[DFT-r2SCAN] Pt grain-boundary diffusion in fcc Cu along the Σ5 (310)[001] symmetric tilt boundary (remark: this method missed its lab check): relative energy of substitutional Pt, referenced to the most stable Pt state there = 0.00 eV, relative stability of the Pt_Cu–V_Cu pair (energy above the most stable Pt state there) = 0.69 eV, E(Pt interstitial or interstitialcy) − E(most stable Pt state there) = 0.31 eV